[DFT (PBEsol)] SrFeBi2O6 in R3, ++− spin pattern: average distance from each atom to its closest neighbor = 2.125 Å
[DFT (PBEsol)] L12-ordered CrPt3, (110) biaxial strain, ε_∥ = +3%, ε_⊥ = 0: average distance from each atom to its closest neighbor = 2.729 Å, d_min(Pt–first shell) = 2.729 Å, first-shell Pt bond distance (max.) = 2.811 Å
[DFT (r2SCAN)] Mg4Pt2Ag in R-3m, -2.4% biaxial strain in the (0001) plane, other dimensions held: average distance from each atom to its closest neighbor = 2.639 Å, d_min(Mg–first shell) = 2.604 Å, first-shell Mg bond distance (max.) = 3.378 Å
[r²SCAN+D3(BJ)] ordered Ga0.625Al0.375Te0.375Se0.625 in P3m1, shear strain of +1.2% between the [11-20] and [1-100] directions: average distance from each atom to its closest neighbor = 2.492 Å, d_min(Ga–first shell) = 2.414 Å, first-shell Ga bond distance (max.) = 2.612 Å
[DFT (PBEsol)] ScCr2Si2 in I4/mmm, in the SmCr2Si2 lattice: average distance from each atom to its closest neighbor = 2.524 Å, mean distance between the scandium site and the 16 closest atoms = 3.133 Å
[DFT (r2SCAN)] W4Ir2PtAg in Pmm2, (001) biaxial strain, ε_∥ = +1%, ε_⊥ = 0: average distance from each atom to its closest neighbor = 2.777 Å, d_min(Ir–first shell) = 2.762 Å, first-shell Ir bond distance (max.) = 2.864 Å
[DFT (r2SCAN)] tiemannite (mercury selenide), shear strain of +1.2% between the [110] and [001] directions: average distance from each atom to its closest neighbor = 2.681 Å, d_min(Hg–first shell) = 2.681 Å, first-shell Hg bond distance (max.) = 2.682 Å
[DFT (r2SCAN)] Sc3Co4Hg in R-3m, in the Sc3Co4Zn lattice: average distance from each atom to its closest neighbor = 2.567 Å, mean distance between the mercury site and the 14 closest atoms = 2.798 Å
[hybrid DFT (HSE06)] AgCd2AlSe4 in Cm, +3% uniaxial strain along [100], other dimensions held: average distance from each atom to its closest neighbor = 2.518 Å, d_min(Cd–first shell) = 2.591 Å, first-shell Cd bond distance (max.) = 2.796 Å
[DFT (PBEsol)] CoCr2Se4 in C2/m, +3% biaxial strain in the (001) plane, other dimensions held: average distance from each atom to its closest neighbor = 2.469 Å, d_min(Se–first shell) = 2.428 Å, first-shell Se bond distance (max.) = 2.596 Å
[DFT (r2SCAN)] Ru3NiAl4 in Cmmm, +1.6% strain along the [001] axis, no transverse cell relaxation: average distance from each atom to its closest neighbor = 2.551 Å, d_min(Ni–first shell) = 2.592 Å, first-shell Ni bond distance (max.) = 3.049 Å
[DFT (PBEsol)] Fe2PdMn6 in C2/m, (001) biaxial strain, ε_∥ = +1.6%, ε_⊥ = 0 (remark: not the ground state; doubtful): average distance from each atom to its closest neighbor = 2.415 Å, d_min(Mn–first shell) = 2.375 Å, first-shell Mn bond distance (max.) = 2.776 Å